Task: estimate the r²SCAN+rVV10 result for Si2H6 adsorbed on a bare GaN(10-10) slab (not dissociated, surface concentration 1.01E14 cm-2) (remark: at best metastable, as a reacted form is lower in r2SCAN+rVV10).
Answer: shortest bond from adsorbate H to surface Ga 2.02 Å, largest change in Si-H bond length on adsorption 0.036 Å and largest change in Si-Si bond length on adsorption 0.001 Å